DFT results

Formula & Symmetry & System & Theory & Remark & Result \\
\hline
silicon & - & substitutional selenium, charge +2 & PBEsol (partly with r2SCAN force constants) + T-matrix & not checked against measurements; from a small supercell, whose images affect the defect strongly & frequency of resonant phonon scattering 6.7 THz \\
aqueous reaction HF + H6N2O2Si2 (SMILES O[Si]1(O)N[SiH2]N1) → SiF(OH)2(NHSiH2NH2) & - & undissociated molecules at 1 mol/L in pure water, no explicit solvent & ωB97M-V/C-PCM//B3LYP-D4 & checked against only a few measurements & ΔG of reaction (25 °C) -127.4 kJ mol⁻¹ \\
amorphous Al2O3 on amorphous InGaZn4O7 & - & Al atom (bonded to 4 O at 1.71 to 1.83 Å; 2.0 Å into the amorphous Al2O3 from the interface) in a stack & PBEsol ΔSCF on HSE06 geometries & atoms' shifts narrowly missed their lab check; one small model of the interface; the frozen core made Al's shifts 12% off in test molecules & Al 2p XPS peak shift towards higher binding energy from the average position inside the amorphous Al2O3 -0.29 eV; initial-state shift ΔEB of the Al 2p level relative to its mean in the interior of the amorphous Al2O3 -0.19 eV; final-state (relaxation) component of the Al 2p chemical shift referenced to the mean peak position inside the amorphous Al2O3 -0.10 eV \\
La,Ti-codoped m-Hf0.5Zr0.5O2 (P21/c), 6.25% La and 3.12% Ti per cation site, compensating V_O on 1.56% of O sites & - & stress-free, one quasi-random Zr15Hf14La2TiO63 cell & DFT (PBEsol) & not checked against measurements & mean electronic dielectric constant 5.14 \\
Si-terminated ZrSi2(021) surface with one Si atom at 5.6 Å depth replaced by Cl & - & axes c < a < b & rev-vdW-DF2 & - & vertical offset of Cl above the highest atoms of the clean substrate -5.62 Å; Cl offset from the lattice site 0.30 Å; Cl–Zr NN distance 2.60 Å; Cl–Si NN distance 2.81 Å; QTAIM charge of Cl -0.85 e; maximal displacement magnitude among host atoms 0.49 Å \\
cubic copper & Fm-3m, cubic & substitutional Si-S pair (both on Cu sites), 108-site supercell, 4.46 Å apart, on lattice sites 4.37 Å apart, sharing 2 host neighbours & r2SCAN meta-GGA & this method missed its lab check on indium's pairs in Cu and Ag & Eb (positive if bound) -0.040 eV \\
gaseous RuO3F2 & - & name: difluorotrioxoruthenium & ωB97M-V without VV10//ωB97X-D3(BJ) & spin-contaminated & total dipole moment 0.48 D \\
cubic magnesium oxide & Fm-3m, cubic & in shear on (111) along [1-10], other stresses relaxed & r2SCAN meta-GGA & - & strain along the plane normal under 1.4% shear 0.0 %; strain along the plane normal under 3.5% shear 0.1 %; strain along the plane normal under 7% shear 0.4 %; strain along the plane normal under 10.5% shear 0.9 %; strain along the plane normal under 14% shear 1.6 % \\
a-InGaZnO (In:Ga:Zn = 3:1:2) & - & In atom (bonded to 6 O at 2.07 to 2.36 Å), defect-free, quenched sample 6 & r2SCAN with semicore states & such values missed their lab check, which had only other elements; a learned potential made the glass & ¹¹⁵In C_Q 151 MHz \\
free-standing wurtzite (P6_3mc) AlN(0001) slab with 7 cation layers & - & 2×2 cell, with 3 × (OH⁻ added on the positive face and H⁺ added on the negative face) per 33 Å² cell & PBEsol on r2SCAN+rVV10 geometries & not checked against measurements & surface energy γ (mean of both faces, relative to the crystal and free H2O at 0 K) -0.10 J/m2; total energy referenced to the bulk P63mc wurtzite crystal and isolated H2O molecules (T = 0 K) -15.7 meV per cation; ΔE per surface charge pair added by H2O uptake, vs. the bare slab (negative if favorable) -5.219 eV \\
the gas-phase dissociation SnCl3(NEt2) → SnCl3 + NEt2 & - & - & B2GP-PLYP-D3(BJ)//ωB97X-D3(BJ) & not checked against measurements & ΔE_diss(0 K) 2.60 eV \\
interstitial hydrogen near the interface between amorphous Al2O3 and the underlying amorphous In3GaZn2O8 & - & 0.2 Å into the amorphous Al2O3 from interface 2, bonded to 1 O at charge +1, bonded to 1 Ga at charge -1 & HSE06 hybrid DFT & one site in one model; one charge is only metastable; the H stays a proton, with its electrons on the stack's own atoms; this method missed its lab check; includes rebonding & Franck–Condon (vertical) transition level from charge 0 to +1, above Ev of a-In3GaZn2O8 1.27 eV; relaxation energy after the vertical transition from charge 0 to +1 3.55 eV; configuration coordinate displacement ΔQ for the +1/0 transition 13.3 amu^½ Å \\
N on O's site in amorphous In-Ga-Zn oxide (In:Ga:Zn = 3:1:1) & - & at an O site originally bonded to Ga at 1.87 Å, In at 2.18 Å, In at 2.25 Å, In at 2.30 Å & HSE06 hybrid DFT & a learned potential made the glass; not checked against measurements, and a related check on crystals missed; a single hole may be bound too weakly; one site in one model & effective U parameter (correlation energy) -0.12 eV \\
HfO2 (polar orthorhombic Pca2₁) doped with La on 12.5% of the cation sublattice and charge-balanced by vacancies on 3.12% of O sites & - & (111) film at 0% biaxial strain, one quasi-random Hf28La4O62 cell & DFT (PBEsol) & not checked against measurements & unit-cell edge length a 5.250 Å; b 5.089 Å; c lattice parameter 5.152 Å \\
gaseous Zn(NHtBu)2 & - & name: bis(tert-butylamido)zinc & binary-encounter-Bethe (BEB) theory on Hartree-Fock orbitals with an ωB97M-V threshold & not checked against measurements & total electron impact ionisation cross-section at 50 eV 26.2 Å²; total electron impact ionisation cross-section at 70 eV 28.1 Å²; total electron impact ionisation cross-section at 100 eV 27.7 Å²; total electron impact ionisation cross-section at 200 eV 22.5 Å²; total electron impact ionisation cross-section at 500 eV 13.6 Å²; total electron impact ionisation cross-section at 1000 eV 8.37 Å² \\
amorphous In-Zn oxide (In:Zn = 1:3) & - & Zn atom (neighbours O at 1.87, 1.97, 2.07 and 2.20 Å; nearest metal Zn at 2.70 Å; 2.6 Å from the defect) at an O vacancy (charge +2; the missing O was bonded to 1 In and 3 Zn; nearest metals Zn at 1.7 Å, In at 2.0 Å, Zn at 2.6 Å, Zn at 3.1 Å and Zn at 3.2 Å) & r2SCAN ΔSCF & not checked against measurements; a learned potential made the glass; without the cell's charged background, about 0.2 eV higher per unit of positive charge & Zn 2p XPS binding energy shift vs. the mean over Zn atoms in the defect-free film 0.54 eV \\